* CrB4 (space group Immm), -1.6% uniaxial strain along [100]: r2SCAN meta-GGA first-shell B bond distance (max.) 1.851 Å, ⟨ε⊥⟩ 0.220 %